Calculated properties

crystal & symmetry & case & theory & remark & result \\
\hline
La2ScGa & I4/mmm & - & DFT (r2SCAN) & - & density ρ 5.33 g/cm3; energy relative to competing phases 52 meV atom⁻¹; cohesive energy per atom 4.04 eV per atom; N(E$_F$) 0.84 per eV per atom \\
Bi$_3$Sn$_2$Ag & #156 & - & PET-MAD, harmonic, on a structure that the potential relaxed and DFT didn't & - & lowest Γ-point optical phonon frequency from a machine-learned potential (negative if imaginary) 3 cm^-1; highest zone-centre mode wavenumber from an ML force field neglecting LO/TO splitting 185 cm^-1; lowest cell-doubling zone-boundary phonon frequency (MLIP, imaginary modes shown as negative) -14 cm^-1; frequency of the most unstable phonon mode with a machine-learned interatomic potential (negative, or 0 if all modes are stable) -14 cm^-1; highest phonon wavenumber calculated with a machine-learning force field 188 cm^-1 \\
Ca5Cu4S7 & P63/mmc & compare: mixture & BEEF-vdW & - & formation energy calculated with the BEEF-vdW functional -1.427 eV per atom; Bayesian error estimate for the energy of formation (BEEF-vdW) 0.179 eV per atom; uncertainty in the energy above the competing-phase mixture 22 meV atom⁻¹; fraction of the ensemble in which it is lower in energy than the mixture of competing phases 8 % \\
NdPd₃H₄ & I4/mmm & - & r2SCAN+rVV10 & - & density ρ 8.67 g/cm3; N(E$_F$) 0.252 per eV per atom \\
Fe$_2$NiLi$_2$O$_5$ & #2 & - & r2SCAN+U & - & G-modulus 89 GPa; E 223 GPa \\
Ca$_5$CAs$_2$ & #12 & - & DFT (r2SCAN) & - & E$_f$ -0.84 eV per atom \\
Mn$_3$Ti$_3$GeSi$_2$ & #189 & - & DFT (r2SCAN) & - & density ρ 5.49 g/cm3; energy relative to competing phases 26 meV atom⁻¹; cohesive energy per atom 4.73 eV per atom; N(E$_F$) 0.41 per eV per atom \\
Sc$_2$Si$_2$N$_4$Se & #166 & - & r2SCAN+rVV10 & - & theoretical direct band gap 2.10 eV \\
Mn2As & P4/nmm & double counting: fixed, bands: pbesol, kelvin: 600 & PBEsol+DMFT at 600 K with a fixed double counting & - & relative DMFT spectral weight of the magnetic ions at the poorer gap edge (taken as 0 for no gap or a gap set by a wide band) 0.00 % \\
Ti3Mn4Sb & Im-3m & - & DFT (r2SCAN) & - & bulk modulus B$_0$ 47 GPa \\
V$_3$C$_2$ & #63 & - & PBEsol+DMFT at 600 K with a fixed double counting, paramagnetic & - & DMFT gap in the paramagnetic phase 0.0 eV; m*/m$_{DFT}$ from DMFT 1.21; γ$_{DMFT}$ per f.u. 6.7 mJ/(mol K²); maximum instantaneous local moment along a single axis (DMFT) 1.78 Bohr magnetons; largest long-lived local moment along one axis in paramagnetic DMFT 0.12 Bohr magnetons \\
FeLa$_2$Te$_4$ & #71 & - & r2SCAN+rVV10 & - & volume 29.2 Å3/atom \\
Nb$_2$SnKN$_5$ & #33 & ISPIN = 1 & DFT (r2SCAN) & - & E$_f$ -0.63 eV per atom \\
MnS2 & Fd-3m & (311) surface & r2SCAN+rVV10 & - & surface energy γ 0.87 J/m^2 \\
Cu5O4 & C2/m & - & r2SCAN+U & - & E$_f$ -0.66 eV per atom \\
CrTc2O2F7 & C2/c & (100) surface & r2SCAN+U & - & ionization energy 6.87 eV \\
Al$_3$BaGe & #107 & - & DFT (r2SCAN) & - & density ρ 4.19 g/cm3; cohesive energy per atom 3.66 eV per atom; N(E$_F$) 0.421 per eV per atom \\
Al$_8$Fe$_4$Dy & #139 & - & DFT (r2SCAN) & 4f moments left out & maximum local magnetic moment 1.99 Bohr magnetons; net magnetization 0.43 T; spin polarization ratio at the Fermi energy (absolute value) 46 %; min(E$_{non}$-FM) − E$_{FM}$ 5 meV per magnetic atom \\
K₂ZnSi & Cmcm & - & AFQMC on cohesion (against r2SCAN) & - & cohesive energy correction ΔE$_{coh}$ from AFQMC -0.07 eV per atom \\
Ru$_2$Co$_2$YLa (110) & #115 & - & DFT-PBEsol & - & work function 3.41 eV \\
Ga$_2$V$_5$P & #140 & - & DFT (r2SCAN) & - & density ρ 6.71 g/cm3; energy relative to competing phases 55 meV atom⁻¹; cohesive energy per atom 4.52 eV per atom; N(E$_F$) 0.55 per eV per atom \\
Mg3Be4CO2N2 & R-3m & - & DFT (r2SCAN) & - & density ρ 3.15 g/cm3; energy relative to competing phases 10 meV atom⁻¹; cohesive energy per atom 5.16 eV per atom \\
ZrTa2Ge3 & P21/c & - & DFT (r2SCAN) & - & density ρ 10.56 g/cm3; energy relative to competing phases 66 meV atom⁻¹; cohesive energy per atom 6.04 eV per atom; N(E$_F$) 0.32 per eV per atom \\
NbMg$_3$O$_5$ & #1 & - & DFT (r2SCAN) & - & E$_f$ -2.90 eV per atom \\